Simulation summary

compound  theory  remark  log10(k∞,max/s⁻¹) at 200 °C  log10(k∞,max/s⁻¹) at 300 °C  log10(k∞,max/s⁻¹) at 400 °C
gas-phase reaction AgI → Ag + I  a collision-limit estimate on ωB97M(2)//PBE0-D3(BJ)  not checked against measurements  -11.8  -7.3  -4.1
the gas-phase reaction CoF2 → CoF + F  a collision-limit estimate on ωB97M(2)//PBE0-D3(BJ)  not checked against measurements  -40.3  -30.4  -23.4